DFT results

1. vitreous SiO₂, one H2O molecule, diffusion bottleneck of a single cell, in an Si11O11 ring, centered 2.18 Å from the closest atom of the guest-free glass, closest contact d(H–O) = 1.71 Å: rev-vdW-DF2 on r²SCAN+rVV10 geometries (remark: the same calculation in r2SCAN+rVV10 missed its lab check on average over such films; a learned potential made the glass; a lower path may be missing; the top is approximate, as no saddle converged) barrier to permeation (highest point of the easiest path through the glass, relative to the free gas) 0.30 eV, barrier to diffusion (highest point of the easiest path through the glass, relative to the lowest site) 0.80 eV
2. hydrogenated amorphous carbon (a-C:H) with 36% H (modelled as C96H54), one HF molecule: PBE0-D3(BJ) on r²SCAN+rVV10 geometries (remark: not checked against measurements; the glass is a bond-switching model) barrier to permeation (highest point of the easiest path through the glass, relative to the free gas, median over 5 cells) 0.75 eV, barrier to diffusion (highest point of the easiest path through the glass, relative to the lowest site, median over 5 cells) 1.12 eV
3. amorphous Si3N4, one Kr atom, at one cell's bottleneck, in a ring of 7 Si and 7 N atoms, centred 1.59 Å from the nearest atom of the undisturbed glass, closest contact Kr to N 2.48 Å: rev-vdW-DF2 on r²SCAN+rVV10 geometries (remark: not checked against measurements; a learned potential made the glass; bonds of the glass change) barrier to permeation (highest point of the easiest path through the glass, relative to the free gas) 9.27 eV, barrier to diffusion (highest point of the easiest path through the glass, relative to the lowest site) 7.39 eV
4. organosilicate glass (SiCOH) with 25% of its bridges as Si-CH₂-Si (Si₃₂C₁₆O₄₈H₃₂ model), one Ar atom, bottleneck in one cell, ring of 8 Si + 2 C + 6 O, center 1.72 Å from the closest atom of the pristine glass, closest contact d(Ar–H) = 2.66 Å: r²SCAN+rVV10 (remark: not checked against measurements; the glass is a bond-switching model) barrier to permeation (highest point of the easiest path through the glass, relative to the free gas) 0.62 eV, barrier to diffusion (highest point of the easiest path through the glass, relative to the lowest site) 0.86 eV, zero-point correction to the barrier to permeation 0.02 eV
5. vitreous HfAl₂O₅, one He atom: r²SCAN on r²SCAN+rVV10 geometries (remark: not checked against measurements; a learned potential made the glass) barrier to permeation (highest point of the easiest path through the glass, relative to the free gas, median over 5 cells) 1.67 eV, barrier to diffusion (highest point of the easiest path through the glass, relative to the lowest site, median over 5 cells) 1.32 eV
6. organosilicate glass (SiCOH) with two methyl groups to three Si (modelled as Si27C18O45H54), one HCl molecule, at one cell's bottleneck, centred 1.82 Å from the nearest atom of the undisturbed glass, closest contact H to H 2.24 Å: r²SCAN on r²SCAN+rVV10 geometries (remark: not checked against measurements; the glass is a bond-switching model; a lower path may be missing) barrier to permeation (highest point of the easiest path through the glass, relative to the free gas) 0.27 eV, barrier to diffusion (highest point of the easiest path through the glass, relative to the lowest site) 0.51 eV
7. phosphosilicate glass (P/Si molar ratio 0.125, simulated as Si₃₂P₄O₇₄), one CH4 molecule, at the bottleneck of one simulation cell, centered 2.82 Å from the nearest atom of the unperturbed glass, shortest guest–host contact H···O 2.44 Å: rev-vdW-DF2 on r²SCAN+rVV10 geometries (remark: not checked against measurements; the glass is a bond-switching model; bonds of the glass change; the gas only turns or shifts at the saddle; counted from a lower form of the glass; one of the path's saddles is unconfirmed, so the barrier may be too low) barrier to permeation (highest point of the easiest path through the glass, relative to the free gas) 1.22 eV, barrier to diffusion (highest point of the easiest path through the glass, relative to the lowest site) 1.48 eV
8. Si₄₄N₆₂H₂₆ model of a-SiN:H with 20% hydrogen content, one CO molecule, at the migration bottleneck of one model cell, inside a ring containing 9 Si and 9 N, centre 1.87 Å from the nearest atom of the guest-free glass, minimum guest–host distance 1.84 Å (C–H): rev-vdW-DF2 on r²SCAN+rVV10 geometries (remark: not checked against measurements; the glass is a bond-switching model; for the intact gas, which may also react with the glass) barrier to permeation (highest point of the easiest path through the glass, relative to the free gas) 1.15 eV, barrier to diffusion (highest point of the easiest path through the glass, relative to the lowest site) 1.60 eV
9. amorphous SiOCN network in which 11% of the atoms are hydrogen (simulation cell Si₄₀O₄₀N₁₈C₁₀H₁₄), one He atom, at the bottleneck of one simulation cell, in a ring of 8 Si, 1 C, 2 N and 5 O atoms, centered 2.13 Å from the nearest atom of the unperturbed glass, shortest contact He–H 2.19 Å: r²SCAN on r²SCAN+rVV10 geometries (remark: not checked against measurements; the glass is a bond-switching model) barrier to permeation (highest point of the easiest path through the glass, relative to the free gas) 0.09 eV, barrier to diffusion (highest point of the easiest path through the glass, relative to the lowest site) 0.09 eV
10. amorphous BN with sp² bonding, one Ar atom, diffusion bottleneck in one simulation cell, ring of 8 B + 8 N, center 1.28 Å from the nearest unperturbed host atom, closest contact d(Ar–B) = 2.43 Å: r²SCAN+rVV10 (remark: not checked against measurements; the glass is a bond-switching model; bonds of the glass change) barrier to permeation (highest point of the easiest path through the glass, relative to the free gas) 3.42 eV, barrier to diffusion (highest point of the easiest path through the glass, relative to the lowest site) 3.69 eV, zero-point correction to the barrier to permeation 0.03 eV
11. amorphous SiBCN network in which 8% of the atoms are hydrogen (simulation cell Si₂₈B₂₄N₅₄C₈H₁₀), one Kr atom, at one cell's bottleneck, in a ring of 5 Si, 2 B, 2 C and 5 N atoms, centred 1.85 Å from the nearest atom of the undisturbed glass, closest contact Kr to B 2.52 Å: r²SCAN+rVV10 (remark: not checked against measurements; the glass is a bond-switching model) barrier to permeation (highest point of the easiest path through the glass, relative to the free gas) 2.01 eV, barrier to diffusion (highest point of the easiest path through the glass, relative to the lowest site) 2.42 eV, zero-point correction to the barrier to permeation 0.02 eV
12. amorphous Si-O-C network in which 9% of the atoms are C and none are H (model stoichiometry Si₄₂C₁₀O₆₄), one Ne atom, diffusion bottleneck of a single cell, in an Si9O9 ring, centered 2.44 Å from the closest atom of the guest-free glass, closest contact d(Ne–O) = 2.49 Å: rev-vdW-DF2 on r²SCAN+rVV10 geometries (remark: not checked against measurements; the glass is a bond-switching model) barrier to permeation (highest point of the easiest path through the glass, relative to the free gas) 0.16 eV, barrier to diffusion (highest point of the easiest path through the glass, relative to the lowest site) 0.26 eV